Simulation summary

pristine W(110), HfCl4 adsorbed on a full inhibitor layer of benzoic acid (bound by PhCOOH → C7H5O2* + ½ H2; 2.0 per nm²), less one molecule per cell,, 1.48 nm² cell, gas at 10 Pa; transition-state theory on optB88-vdW//r2SCAN+rVV10 (remark: not checked against measurements; with estimated vibrations); log₁₀ of the equilibrium fractional surface coverage of the undissociated molecule at 250 °C, reactions excluded: 0.0